Simulation summary

Formula  Symmetry  Case  Functional  Remark  Result  experiment
Si: silicon with 3 B and 1 Ga added, and 3 Si removed, in charge state −1, structure 927dc1  -  -  DFT-r2SCAN  -  total energy change from the initial state 0.02 eV  -
Li2MgCl4 (lithium magnesium chloride)  Imma, #74  -  DFT-r2SCAN  -  formation energy -2.12 eV atom⁻¹  -
AcPd2  I4/mmm  -  DFT-r2SCAN  -  volumetric mass density 10.57 g/cm³; E_compound − E_competing phases 19 meV atom⁻¹; E_coh 4.73 eV atom⁻¹; DOS(EF) 0.25 per eV per atom  -
SrLa2Au3Si3  P-6m2  -  DFT-PBE  -  net spin moment 0.00 μB per atom  -
Lu3CSb  Pm-3m  -  DFT-r2SCAN  -  atomic volume 21.0 Å^3/atom  -
La3Rh4Ge4 (lanthanum rhodium germanide)  I4/mmm, #139  -  DFT-PBEsol  -  volumetric mass density 8.53 g/cm³; DOS(EF) 0.61 per eV per atom  La3Rh4Ge4 (U3Ni4Si4 type, Immm): density = 8.32 g/cm³
half-Heusler ZrIrAs  -  (110) slab  HSE06, with the vacuum from r²SCAN+rVV10  -  E_vac − E_VBM (HSE06) 4.20 eV; electron affinity χ calculated with HSE06 3.06 eV  -
CuSe (copper selenide)  P-3m1, #164  -  DFT-r2SCAN  -  volumetric mass density 5.77 g/cm³; E_compound − E_competing phases 54 meV atom⁻¹; E_coh 3.35 eV atom⁻¹; DOS(EF) 0.75 per eV per atom  CuSe (P63/mmc): cohesive energy = 603 kJ/mol (heats of formation); CuSe (klockmannite, P63/mmc): density = 6.122 g/cm³ (298 K, X-ray density)
Mg2Zn5Ge4TeO18  P3, #143  -  DFT-PBEsol  -  atomic volume 10.2 Å^3/atom  -
BiMg2VO6 (bismuth magnesium vanadium oxide)  Cmcm, #63  -  DFT-r2SCAN  -  atomic volume 13.3 Å^3/atom  -
BaPd intermetallic  P6_3/mmc, #194  (10-12) slab  DFT-PBE  -  surface energy 0.54 J/m²  -
1.05 µm of GeSi, doped to 1e15 cm⁻³  -  -  PBE bands matched to HSE06, with golden-rule ionisation and PBE phonon scattering in an energy-diffusion equation  -  field required for a hole-initiated impact ionization coefficient of 10⁴/cm 0.285 MV/cm  -
Pb2ZnWO6 (lead zinc tungsten oxide)  Fm-3m, #225  -  DFT-r2SCAN  -  volumetric mass density 9.87 g/cm³; E_compound − E_competing phases 61 meV atom⁻¹; E_coh 4.98 eV atom⁻¹  -
TlSi2P2  C2/m, #12  -  r²SCAN+rVV10  -  volumetric mass density 4.86 g/cm³; E_compound − E_competing phases 18 meV atom⁻¹; E_coh 3.94 eV atom⁻¹  -
CsTaO3 (cesium tantalum oxide)  Pbcm, #57  -  DFT-r2SCAN  -  electronic dielectric permittivity εel (r2SCAN meta-GGA) 2.94  -
Cs2O (cesium oxide)  P-3m1, #164  -  HSE06+D3  -  formation energy -1.10 eV atom⁻¹  Cs2O (anti-CdCl2 type, R-3m): formation enthalpy = -346 kJ/mol, or -1.2 eV/atom
α-TaO(PO4)  -  -  r²SCAN+rVV10  -  formation energy -2.83 eV atom⁻¹  -
YHTe  P-6m2, #187  (10-11) slab  r²SCAN+rVV10  may be polar  surface energy 0.93 J/m²  -
MgAlBO4  Pnma  neutral Al vacancy  DFT-r2SCAN  -  change in net spin moment caused by a single vacancy 1 Bohr magnetons  -
hcp Pb  P6_3/mmc, #194  (10-12) slab  DFT-PBE  -  work function Φ 3.77 eV  Pb (fcc, Fm-3m): work function = 4.25 eV (photoelectric emission)
Ru: the Ru(0001) surface with 3 N and 2 H added, structure eebe3c  -  -  DFT-r2SCAN  -  total energy change from the initial state -1.43 eV  -
TiNb7B8S8  P3m1, #156  (0001) slab  DFT-r2SCAN  -  surface energy 0.56 J/m²  -
Rh3TlB (rhodium thallium boride)  Pm-3m, #221  -  DFT-PBE  -  net spin moment 0.00 μB per atom  -
CsMgPt5Bi2 intermetallic  P4/mmm, #123  -  r²SCAN+rVV10  -  atomic volume 22.8 Å^3/atom  -